Calculated properties

- interstitial O near the interface of Al2O3 on cation-terminated In0.5Ga0.5As(001), 6.0 Å into the In0.5Ga0.5As from interface 2, the lower cation-terminated (001) face of In0.5Ga0.5As against Al2O3, bonded to 1 As + 1 Ga + 1 In at charge +2, bonded to 2 Ga + 2 In at charge -2: TASK (remark: one site in one model; one charge is only metastable; its depth differs with its charge; the same calculation in HSE06 missed its lab check) thermodynamic charge transition level ε(+2/+1) referenced to the In₀.₅Ga₀.₅As valence band maximum -0.07 eV, thermodynamic charge transition level ε(+2/0) referenced to the In₀.₅Ga₀.₅As valence band maximum -0.16 eV, thermodynamic charge transition level ε(+1/0) referenced to the In₀.₅Ga₀.₅As valence band maximum -0.25 eV, thermodynamic charge transition level ε(0/-2) referenced to the In₀.₅Ga₀.₅As valence band maximum 0.95 eV
- an In vacancy near the interface of pseudomorphic In0.5Ga0.5As on InP(001), 2.2 Å into the In0.5Ga0.5As from interface 1, at a site bonded to 4 As: HSE06 (remark: one site in one model; one charge is only metastable; a nearby site is lower; a lower state of another sort isn't counted; the defect moves or rebonds away from this site; this method missed its lab check) thermodynamic charge transition level ε(+1/-3) referenced to the In₀.₅Ga₀.₅As valence band maximum 0.56 eV, Ec − E(+1/-3), In₀.₅Ga₀.₅As -0.04 eV, thermodynamic charge transition level ε(+1/-3) referenced to the InP valence band maximum 1.02 eV, Ec − E(+1/-3), InP 0.30 eV
- As-vacancy defect near the interface of pseudomorphically strained In₀.₅Al₀.₅As on In₀.₅Ga₀.₅As(001), 8.1 Å into the In0.5Al0.5As from interface 2, at a site bonded to 2 Al + 2 In: r2SCAN (remark: one site in one model; one charge is only metastable; includes a wider rearrangement of the stack; the same calculation in HSE06 missed its lab check) thermodynamic charge transition level ε(-1/-2) referenced to the In₀.₅Ga₀.₅As valence band maximum 1.03 eV